## SiO2/Si3N4 stack, Si atom (bonded to 2 O at 1.68 to 1.69 Å, 1 N at 1.71 Å and 1 Si at 2.36 Å; 1.4 Å from the defect's centre; 0.3 Å into the amorphous SiO2 from the interface) at an O vacancy (charge -2; 0.4 Å into the amorphous SiO2 from the interface) in a stack
PBEsol ΔSCF on HSE06 geometries results
remark: atoms' shifts narrowly missed their lab check; one small model of the interface; the carrier is trapped on other atoms nearby; the frozen core made Si's shifts 12% too large in test molecules
EB(Si 2p, with defect) − EB(Si 2p, same atom without defect): -2.41 eV
initial-state contribution to the Si 2p core-level shift relative to the same atom without the defect: -1.60 eV
core-hole screening contribution to the Si 2p shift with respect to the same atom in the absence of the defect: -0.81 eV

## pristine GaN(10-10), band of the antisymmetric C-H stretch of CH3 bonded to Si (the highest in wavenumber of 3 such; 2 modes per cell) at the reacting site after the step SiMe3(NMe2) → SiMe3* + NMe2*, simulation cell of 1.0 nm²
rev-vdW-DF2 results
remark: not checked against measurements; the product may have lower forms
infrared band strength per cell for out-of-plane polarisation: 0.0 km/mol

## GaInO4Zn in R3m, Co replacing Zn (Co_Zn), ordered supercell, charge state 0, 3 unpaired spins, 1E+20 defects/cc, isotropic average
r²SCAN + T-matrix and Boltzmann transport results
remark: this method missed its lab check; leaves out scattering by the defect's spin or reorientation; the real, disordered material conducts heat much less well
phonon heat conductivity at a temperature of 200 K: 41.6 W m⁻¹ K⁻¹
phonon heat conductivity at a temperature of 400 K: 16.6 W m⁻¹ K⁻¹
phonon heat conductivity at a temperature of 600 K: 10.3 W m⁻¹ K⁻¹

## HfO2 in P42/nmc, Y replacing Hf (Y_Hf)
DD-RSH-CAM results
remark: this method missed its lab check
highest stable charge state: 1 e
minimum stable charge state: -1 e

## α-quartz SiO2 in P3221, Al on Si's site next to interstitial Li, charge -1, spin 1/2, about C1 symmetry
hybrid DFT (HSE06) results
remark: this charge is never the stable one
total spin population on the Al atoms: 0.00 electrons
total spin population on the Li atoms: 0.01 electrons
total spin population on the O atoms: 0.46 electrons
total spin population on the Si atoms: 0.52 electrons

## interstitial H in amorphous In-Sn-Zn-O with an In:Sn:Zn atomic ratio of 4:1:1, averaged over the O sites of 3 In + 1 Sn type
DFT (r2SCAN) results
remark: a learned potential made the glass; not checked against measurements
energy offset from the mean O site, q = +1: 0.24 eV

## pristine TiN (100) facet, Cl atom (bonded to Ti of the surface) of the adsorbed product of the step TiCl4 → TiCl3* + Cl*, areal coverage of 0.86 per square nanometer
PBEsol ΔSCF on r²SCAN+rVV10 geometries results
remark: its lab check passed, but had no case like this; not fully relaxed in its magnetic state; the product may have lower forms
Cl 2p3/2 binding energy (referenced to the Fermi level, calibrated to one measured line): 198.00 eV

## clean (111) surface of rhodium, O atom (bonded to 3 Rh of the surface) of the adsorbed product of the step OMe* → O* + CH3* (earlier: OMe is adsorbed alone), areal coverage of 1.01 per square nanometer
RPBE ΔSCF on r²SCAN+rVV10 geometries results
remark: the product may have lower forms
O 1s binding energy (referenced to the Fermi level, calibrated to one measured line): 529.89 eV

## Si0.5Ge0.5(100)-p(2×2) (clean, asymmetric-dimer model), O atom (bonded to O, and to Si of the surface) of intact adsorbed O2, areal coverage of 0.82 per square nanometer
r²SCAN on r²SCAN+rVV10 geometries results
remark: one random arrangement of the alloy; at best metastable, as a reacted form is lower
ground-state QTAIM charge of O: -0.83 e

## amorphous GaZnO_x (Ga/Zn = 5/1), O atom (bonded to 3 Ga at 1.84 to 1.89 Å), no defects, quench #5
HSE06 on r²SCAN geometries results
remark: such values missed their lab check; a learned potential made the glass
NQCC C_Q for ¹⁷O: 5.00 MHz

## otherwise clean AlSb(110) surface, reaction H* + H* → H2(g) (recombinative desorption) at two bonded surface atoms (Al-H and Sb-H), surface supercell of 1.61 nm²
ωB97M-V//r²SCAN+rVV10 results
remark: not checked against measurements
energy change of reaction, final state = separated products: 0.19 eV
reaction energy, final state = products on the surface before desorption: 0.05 eV
E_des (product): 0.14 eV

## AlN, Zn replacing Al adjacent to Zr replacing Al (Zn_Al–Zr_Al), ground-state configuration in each charge state
hybrid DFT (HSE06) results
remark: not checked against measurements
ΔE^f (q = 0, hydrostatic, ΔV/V0 = -1.5%): 240 meV
ΔE^f (q = 0, hydrostatic, ΔV/V0 = +1.5%): -234 meV
change in defect formation energy at -2% biaxial strain in the (001) plane for charge state 0: 573 meV
change in defect formation energy at +2% biaxial strain in the (001) plane for charge state 0: -589 meV
formation enthalpy change of the defect in charge state 0 with uniaxial loading along [100] to -1% strain, preferred orientation: 98 meV
formation enthalpy change of the defect in charge state 0 with uniaxial loading along [100] to +1% strain, preferred orientation: -108 meV

## monoclinic ZrO2(-111) hydroxylated to 4.5 bridged OH groups/nm², C atom (bonded to H, 2 C and Hf; one of 8 alike) of intact adsorbed Hf(MeCp)2Me(OMe), areal coverage of 0.75 per square nanometer
r²SCAN+rVV10 results
bonded C–H distance: 1.08 Å
bond length d(C-C): 1.41 Å
bonded C–Hf distance: 2.55 Å
height above the topmost non-hydrogen atom of the adsorbate-free surface: 2.2 Å

## amorphous GaZnO_x (Ga/Zn = 2/1), Zn atom (bonded to 4 O; to 5 O without the defect; 2.32 Å from the defect) at an O vacancy (charge +2; the missing O was bonded to 2 Ga and 1 Zn; nearest metals Ga at 1.8 Å, Zn at 2.3 Å, Ga at 2.4 Å, Ga at 3.1 Å and Ga at 3.1 Å)
DFT (r2SCAN) results
remark: such values missed their lab check; a learned potential made the glass
QCC C_Q for Zn-67: 18.9 MHz
electric-field-gradient (EFG) asymmetry η: 0.81

## C in Fd-3m, Co_C at a Lomer edge dislocation, Burgers vector 1/2⟨110⟩, line along ⟨110⟩, glide plane (001), core structure: 5/7 ring, one defect per 10.1 Å of line
HSE06 on r²SCAN geometries results
remark: the same calculation in r2SCAN missed its lab check in Si; the crystal between the cell's cores is strongly sheared
segregation energy to the dislocation with EF at VBM + 0.03 eV, sign chosen so that positive means attraction: 3.41 eV
segregation energy to the dislocation with EF at VBM + 4.49 eV, sign chosen so that positive means attraction: 6.36 eV

## amorphous oxide with a metal composition of In:Ga:Zn = 1:1:4, Zn atom (bonded to 4 O at 1.90 to 2.09 Å), no defects, quench #5
HSE06 on r²SCAN geometries results
remark: such values missed their lab check; a learned potential made the glass
QCC C_Q for Zn-67: 42.2 MHz

## h-BN in P63/mmc, Be on B's site next to Be on B's site, at the measured lattice, charge 0, spin 1, about C1 symmetry
DD-PBE0 on HSE06 geometries results
total spin population on the B atoms: -0.02 electrons
total spin population on the Be atoms: 0.02 electrons
total spin population on the N atoms: 1.99 electrons

## Si2Zr in Cmcm, freestanding 0.48-nm-thick (110)-oriented thin film, atomic layers: 8, termination: Si on both faces, as-cut spacing to next Si layer: 0.37 Å, temperature: 300 K, transport direction: [001]
PBEsol on rescaled r²SCAN geometries results
remark: not checked against measurements; partly reconstructed from the ideal cut
width-normalised Sharvin conductance GSh/W: 3.06 G₀/nm
Sharvin conductance per unit area: 0.501 ×10¹⁵ S/m²
Sharvin conductance per unit area relative to the bulk value: 1.33
bulk-normalized conductivity (CRTA, same τ as bulk): 1.07

## gaseous ZnCl2(thf), name: dichloro(tetrahydrofuran)zinc
binary-encounter-Bethe (BEB) theory on Hartree-Fock orbitals with an ωB97M-V threshold results
remark: this method missed its lab check
peak value of the total electron ionisation cross-section Q_ion: 19.4 Å²

## polar orthorhombic Hf0.5Zr0.5O2 (space group 29) with a cation-site Sn fraction of 6.25%, lattice-matched to the polar phase's (111) plane under 0% biaxial strain, own minimum-energy orientation, cation disorder from a single Hf15Zr15Sn2O64 SQS
DFT (r2SCAN) results
remark: not checked against measurements
total energy relative to the ferroelectric orthorhombic (Pca2_1) film: 0.0 meV per formula unit

## alpha-Al2O3, Zn replacing Al adjacent to Zn replacing Al (Zn_Al–Zn_Al), charge +1, spin 3/2, about C1 symmetry, nucleus: O with 2 Al at 1.87 to 1.95 Å and 2 Zn at 1.99 to 2.05 Å, with the most spin
hybrid DFT (HSE06) results
remark: the ground state is unsure
integrated p spin density inside the atomic PAW sphere: 0.384 electrons

## amorphous InZnO_x (In/Zn = 5/1), O atom (bonded to 3 In; 3.62 Å from the defect) at two interstitial H from a split H2 (charge 0; as one H on metal and a hydroxyl; the metals nearest to either H are In at 1.8 Å, Zn at 2.3 Å, Zn at 2.4 Å, In at 2.8 Å and In at 2.8 Å)
HSE06 on r²SCAN geometries results
remark: such values missed their lab check; a learned potential made the glass
NQCC C_Q for ¹⁷O: -3.66 MHz

## bixbyite In2O3 in Ia-3, C on O's site next to Sn on In's site, in its lowest form at each charge
DFT (r2SCAN) results
remark: the pair may not be bound; the supercell may bias an open shell's anisotropy; not checked against measurements
lowest principal value of the elastic dipole tensor for q = +2, EF = E_VBM (positive = expansive): -1.5 eV
intermediate principal value of the force dipole tensor (elastic dipole, positive for dilation of the crystal) in the +2 charge state, EF at the valence band top: 5.9 eV
maximum principal elastic dipole, charge +2, EF − E_VBM = 0 (positive for expansion): 12.8 eV

## gaseous RhF, name: rhodium monofluoride
binary-encounter-Bethe (BEB) theory on G0W0 levels//ωB97X-D3(BJ) results
remark: not checked against measurements
electron-impact ionisation rate coefficient for Maxwellian electrons at kT = 2 eV: 3.6e-16 m³/s
electron-impact ionisation rate coefficient for Maxwellian electrons at kT = 3 eV: 2.5e-15 m³/s
electron-impact ionisation rate coefficient for Maxwellian electrons at kT = 5 eV: 1.4e-14 m³/s
electron-impact ionisation rate coefficient for Maxwellian electrons at kT = 10 eV: 6.3e-14 m³/s